{"formula": "LiCa3Si2N5", "sg": "C2/c", "xc": "r²SCAN", "bulk modulus B [GPa]": 115}
{"formula": "HfTaMo6", "sg": "Amm2", "xc": "r²SCAN", "modulus of elasticity in shear [GPa]": 93.1, "E [GPa]": 247, "Poisson ratio": 0.33, "mass per unit volume [g/cm³]": 11.8, "incompressibility K [GPa]": 238, "elastic anisotropy (universal index)": 0.39}